(2×1)-reconstructed silicon (100) surface with one fluorine atom bonded to each dimer atom, one impact of a neutral 15 eV Ar atom, incident along the normal, aimed at a point 0.1 Å from the highest Si atom, on a line that passes 0.59 Å from F 1.5 Å above the top and 0.10 Å from Si at the top, slab at 0 K by RPBE on r²SCAN geometries (remark: not checked against measurements; one trajectory, not a mean) -> permanent energy change of the relaxed substrate and any sputtered or scattered species at rest, referenced to the unbombarded substrate and free projectile 2.78 eV